First-principles data

| crystal | system | method | distance between S and O [Å] | distance between S and H [Å] | H–S–O interatomic angle [degrees] |
|---|---|---|---|---|---|
| gaseous S(O)H⁻ | singlet, anion of: hydridooxosulfur | ωB97X-D3(BJ) | 1.573 | 1.373 | 106 |